Calculated properties

| crystal | symmetry | system | functional | remark | result |
|---|---|---|---|---|---|
| amorphous In-Ga-Zn oxide (In:Ga:Zn = 3:2:1) | - | O atom (bonded to 2 In and 2 Ga; to 2 In and 1 Ga without the defect; 3.21 Å from the defect) at an O vacancy (charge 0; the missing O was bonded to 2 In and 1 Ga; nearest metals In at 1.7 Å, In at 1.9 Å, Ga at 2.6 Å, Ga at 3.1 Å and Ga at 3.4 Å) | LAK on r2SCAN geometries | such values missed their lab check; a learned potential made the glass | oxygen-17 quadrupolar coupling C_Q -2.75 MHz |
| cleavage of the B–O bond in the borosilicate glass model cluster B(OH)2–OSi(OH)3 by aqueous F⁻ | - | etchant at 1 mol/L, no additional explicit waters, associative path | ωB97M-V/C-PCM//B3LYP-D4 | this method missed its lab check; with so few waters the barrier may be far off | free energy of activation ΔG_act (25 °C, max. rise from reactants or any prior minimum) 91.8 kJ mol⁻¹; log10 of the Eyring rate constant per bond (s⁻¹) at 25 °C and 1 M etchant -3.3 |
| alpha-SnO | P4/nmm | K on Sn's site next to interstitial H, charge 0, C1 but nearly Cs symmetry, local vibrational mode: the 3rd highest of 3, a bend or wag of H across its bond to O | PBEsol at r2SCAN's lattice | the structure may be metastable in r2SCAN | harmonic vibrational wavenumber 769 cm-1 |
| In-Ga-Zn oxide (amorphous, 3:1:1 metal atomic ratio) | - | O atom (bonded to 2 In, 1 Ga and 1 Zn; 3.42 Å from the defect) at an O vacancy with one H 3.9 Å away (charge +1; as H on metal; the missing O was bonded to 1 In and 3 Zn; the metals nearest to the vacant site are Zn at 2.0 Å, Zn at 2.1 Å, Zn at 2.4 Å, In at 2.5 Å and In at 3.0 Å) | HSE06 on r2SCAN geometries | such values missed their lab check; a learned potential made the glass | oxygen-17 quadrupolar coupling C_Q 2.51 MHz |
| P substituting for Si at the coincidence interface of tetragonal MoSi2(110) with Ti(0001) | - | substituting on the most compressed Si site, one solute atom per 0.71 nm², matched at 4:9 surface cells, rotated by 0.1°, Ti strained by 2.8% and 2.5% | DFT-r2SCAN | not checked against measurements; an idealized interface, with no sites tried inside the Ti; a lower structure may exist; a lower, rearranged form isn't counted | segregation energy E_seg (zero: solute substituting in bulk MoSi2, negative: bound) -0.84 eV |
| TiSi2 | Fddd | free-standing 1.24 nm thick (111) film, with a the shortest axis and c the longest, 20 atomic layers, both faces Si-terminated and cut 0.28 Å above the next Si layer, with 4.4 F atoms/nm² adsorbed in an ordered layer on the top face, 300 K, current along [1-10], by projection on atomic spheres | DFT-r2SCAN | - | ballistic conductance projected onto layer 18 from the top (Si), normalised to the total 2.4 %; ballistic conductance projected onto layer 19 from the top (Si), normalised to the total 3.0 %; ballistic conductance projected onto layer 20 from the top (Si), normalised to the total 2.4 % |
| amorphous In-Ga oxide (In:Ga = 1:5) | - | O atom (neighbours Ga at 1.89 Å (which has 4 O), Ga at 1.92 Å (5 O), Ga at 2.07 Å (4 O); 2.68 Å from the defect) at an O vacancy with one H 3.3 Å away (charge 0; as H on metal; the missing O was bonded to 3 Ga; the metals nearest to the vacant site are Ga at 1.4 Å, Ga at 1.8 Å, Ga at 2.2 Å, Ga at 3.2 Å and Ga at 3.6 Å) | HSE06 on r2SCAN geometries | not checked against measurements; a learned potential made the glass; this form is never the stable one in HSE06 | ¹⁷O a_iso -78.0 MHz; oxygen-17 principal hyperfine parameter A of smallest magnitude -67.0 MHz; ¹⁷O HFC tensor principal value of intermediate magnitude -67.0 MHz; principal value of A(¹⁷O) with the largest magnitude -98.0 MHz |
| HfO2 | Pca21 | La on Hf's site next to Zr on Hf's site, charge 0, spin 1/2, about C1 symmetry, nucleus: O with 1 O at 2.08 Å, 2 Hf at 2.09 to 2.10 Å and 1 La at 2.32 Å, with the most spin | r2SCAN on HSE06 geometries | a lower, rearranged state exists; the electron may be partly the host's own; in a test radical the isotropic part was over 25% off the all-electron value | ¹⁷O A_iso -80.7 MHz; ¹⁷O anisotropic hfi parameter (A∥ − a)/2 -81.2 MHz |
| alpha-quartz O2Si | - | substitutional Ir impurity at the Si site, charge -1, spin 1, about C2 symmetry, nucleus: Si with 4 O at 1.60 to 1.63 Å, 3.03 Å from the atom with the most spin, mean of 2 alike | r2SCAN on HSE06 geometries | the isotropic part lacks core polarization | ²⁹Si isotropic hyperfine coupling constant 0.31 MHz; anisotropic part b of the silicon-29 hyperfine interaction (where A∥ = a + 2b) -0.83 MHz |
| the aqueous cleavage of the Ge-N bond of GeF3-NHGe(OH)3 (a cluster model of the oxidised surface of a nitride of Ge) by OH⁻ | - | 3 further explicit waters, etchant at 1 mol/L, an alternative to the lowest path found, associative path | PBE0-D3(BJ)/SMD//B3LYP-D4 | this method missed its lab check; rough, as a constrained structure stands in for a saddle | free energy of activation ΔG_act (25 °C, max. rise from reactants or any prior minimum) 37.4 kJ mol⁻¹ |
| amorphous In-Ga-Zn oxide (In:Ga:Zn = 2:1:3) | - | Zn atom (bonded to 5 O; 3.80 Å from the defect) at an O vacancy holding one H (charge -1; as H on metal; the missing O was bonded to 1 In, 1 Ga and 1 Zn; nearest metals Zn at 1.7 Å, Ga at 1.7 Å, In at 2.3 Å, In at 2.8 Å and Zn at 3.2 Å) | LAK on r2SCAN geometries | such values missed their lab check; a learned potential made the glass; it may ionize in a larger cell; metals trap two of the electrons, and in HSE06 such forms are almost never as stable as charge +1; the sign means little, as η is near 1 | ⁶⁷Zn quadrupole coupling constant (C_Q) -6.3 MHz |
| bare α-Al2O3(0001) | - | reaction SiH4 → SiH3* + H* (dissociative adsorption), computational cell spanning 1.37 nm^2 | r2SCAN+rVV10 | - | ε_HOMO of the starting slab relative to the vacuum level -6.70 eV; slab LUMO energy relative to vacuum before the reaction step -1.34 eV |